Simulation summary

With r2SCAN on HSE06 geometries, we obtain for the copper interstitial in baddeleyite-type hafnium oxide (charge +2, spin 1/2, about Ci symmetry, nucleus: Hf with 7 O at 2.04 to 2.23 Å and 1 Cu at 2.55 Å, 2.55 Å from the atom with the most spin, mean of 2 alike) (remark: hardly checked against measurements for such a metal; the isotropic part lacks core polarization) a ¹⁷⁷Hf isotropic hyperfine parameter a$_{iso}$ of -5.89 MHz and a ¹⁷⁷Hf dipolar HFC A$_{dip}$ (A∥ = A$_{iso}$ + 2A_dip) of -0.32 MHz.